Simulation summary

PBEsol gives AuAg₄Al(010) in Cmmm (6.3 Å slab) (remark: doubtful: the k-mesh, or the interpolation on it, may be too coarse) a DOS near E_F (about ±0.2 eV) of 0.401 states/eV per atom. vdW-DF2 predicts that Y₃CoTe(110) in P2₁/m (13.8 Å slab) has a DOS near E_F (about ±0.2 eV) of 0.975 states/eV per atom. HSE12s+SOC predicts that the (100) surface of BaScAu in P4/nmm (14.5 Å film) has a DOS near E_F (about ±0.2 eV) of 0.917 states/eV per atom. HSE06 gives Ru₂NiCu₅(112̄0) in P3m1 (3.9 Å slab) a DOS near E_F (about ±0.2 eV) of 0.312 states/eV per atom, a spin polarization around the Fermi energy of 5.70 % and a maximum local spin moment of 1.489 μ_B. r2SCAN predicts that AgInSn₃(100) in C2/m (9.2 Å slab) (remark: doubtful) has a DOS near E_F (about ±0.2 eV) of 0.389 states/eV per atom. r2SCAN gives the (11-20) surface of SrNiSi2 in R3m (9.7 Å film) (remark: doubtful) a DOS near E_F (about ±0.2 eV) of 0.466 states/eV per atom. r²SCAN+rVV10 predicts that Zr₃Pd₂In(110) in P4/mmm (6.6 Å slab) has a DOS near E_F (about ±0.2 eV) of 0.890 states/eV per atom. PBEsol predicts that a (100)-oriented slab of PdAg₃ (thickness ≈ 12 Å, indexed as {0001} in the underlying hexagonal cell) has a DOS near E_F (about ±0.2 eV) of 0.274 states/eV per atom.